* CI3F in #62, P = 1.5 GPa: rVV10 (remark: doubtful) directionally averaged hole effective mass (harmonic mean) 0.922 m_e
* YLuH2O2S2 in Pm, +2.4% biaxial strain in the (001) plane: DFT-HSE06 energy at which optical absorption first reaches 10 per micrometre 4.726 eV, reflectivity at 589 nm 13.63 %, n(589 nm) 2.171, extinction coefficient at 589 nm 0.000, extinction coefficient at 193 nm 1.565
* Ru3Co in #44: HSE03 net spin moment 0.35 μ_B/atom
* LiAg2SbSe4 in #82: PET-MAD-S 1.6 (machine-learned potential) frequency of the lowest Γ-point optical mode (negative values denote imaginary frequencies) 17.38 cm⁻¹
* Ti3Mo4 in #139, (001) in-plane biaxial strain of -0.8%: DFT-r2SCAN average volume per atom 15.8 Å³/atom
* ScRhSnAl4 in #123, (100) in-plane biaxial strain of +0.5%: DFT-HSE06 density of states N(E) averaged over approximately E_F ± 0.2 eV 0.253 states/eV per atom, strain energy E_s 0.600 meV per atom, mean biaxial stress (tension positive) 1.085 GPa
* PbCaSn2O6 in P4/mmm: evGW0@r2SCAN calculated minimum direct band gap 3.678 eV
* Ba2Rh2Zn in R-3m, +1.6% biaxial strain in the (10-10) plane: mBEEF density of states N(E) averaged over approximately E_F ± 0.2 eV 0.626 states/eV per atom, strain energy E_s 1.984 meV per atom, mean biaxial stress (tension positive) 0.736 GPa